Calculated properties

tetragonal SrMnPdGe2 (#119) / r2SCAN meta-GGA / net magnetization 0.00 μ_B/atom
ZrNi4Ru (F-43m) / r2SCAN meta-GGA / net magnetization 0.45 μ_B/atom
CsRbNpBr6 (P-31c) / r2SCAN+rVV10 / net magnetization 0.33 μ_B/atom
tetragonal HfFe2Pd9 (#123) / r2SCAN meta-GGA / net magnetization 0.75 μ_B/atom
TlCu2MnS4 (I-42m) / r2SCAN meta-GGA / net magnetization 0.50 μ_B/atom
rhombohedral ScCrAs2 (#166) / r2SCAN meta-GGA / net magnetization 0.72 μ_B/atom
tetragonal YNiRu2B (#123) / r2SCAN meta-GGA / net magnetization 0.10 μ_B/atom
cubic K2CdNiF6 (#225) / r2SCAN+U / net magnetization 0.00 μ_B/atom
tetragonal Mg30NiCrO32 (#123) / r2SCAN+U / net magnetization 0.09 μ_B/atom
monoclinic Rb3Pu2HfS6 (#12) / r2SCAN+rVV10 / net magnetization 0.92 μ_B/atom
monoclinic BaCr5Se8 (#12) / r2SCAN meta-GGA / net magnetization 1.14 μ_B/atom
Ba8Ag2In3 (Cmmm) / r2SCAN meta-GGA / net magnetization 0.13 μ_B/atom
NaNiPu2S4 (Cmcm) / r2SCAN meta-GGA / net magnetization 1.12 μ_B/atom
monoclinic MoIBr3 (#12) / r2SCAN+U+rVV10 / net magnetization 0.40 μ_B/atom
monoclinic SrCuTeO5 (#15) / r2SCAN meta-GGA / net magnetization 0.00 μ_B/atom
monoclinic K2CrO3 (#15) / r2SCAN+U / net magnetization 0.33 μ_B/atom
triclinic C14H12CoN8 (#2) / r2SCAN+rVV10 / net magnetization 0.09 μ_B/atom
monoclinic Eu5O4(SeO3)2I3 (#12) / r2SCAN meta-GGA / net magnetization 1.50 μ_B/atom
CuV2O6 (C2/c) / r2SCAN meta-GGA / net magnetization 0.00 μ_B/atom
orthorhombic Ta2NbMoS8 (#25) / r2SCAN+rVV10 / net magnetization 0.00 μ_B/atom
hexagonal Y3Fe13B2 (#191) / r2SCAN meta-GGA / net magnetization 1.58 μ_B/atom
orthorhombic SrNi2Rh (#59) / r2SCAN meta-GGA / net magnetization 0.00 μ_B/atom
tetragonal V4Ru5Ga (#123) / r2SCAN meta-GGA / net magnetization 0.24 μ_B/atom
tetragonal Li2VO(SO4)2 (#108) / r2SCAN+U / net magnetization 0.00 μ_B/atom